First-principles data

transition-state theory on HSE06-D3(BJ)//r2SCAN+rVV10 with a CCSD(T) cluster correction predicts that the reaction O-Si(NMe2)3* + H2O → O-Si(NMe2)2(OH)* + HNMe2 (co-reactant's ligand exchange; following O-H* + Si(NMe2)4 → O-Si(NMe2)3* + HNMe2; the grafted Si is bonded to one O of the surface) on α-cristobalite SiO2(101) surface with 4.9 single silanol groups/nm² (1.63 nm² cell) (remark: r2SCAN+rVV10 missed its lab check on barriers) has a log10 reaction rate (s⁻¹ per free site, from the gas, 1 Torr, 100 °C) of -8.6, a log10 reaction rate (s⁻¹ per free site, from the gas, 1 Torr, 200 °C) of -6.6, a log10 reaction rate (s⁻¹ per free site, from the gas, 1 Torr, 300 °C) of -5.3, a log10 reaction rate (s⁻¹ per free site, from the gas, 1 Torr, 400 °C) of -4.4, a log10(kf/s⁻¹) at 100 °C starting from the adsorbed pre-reaction complex of -5.9 and a log10(kf/s⁻¹) at 200 °C starting from the adsorbed pre-reaction complex of -2.2.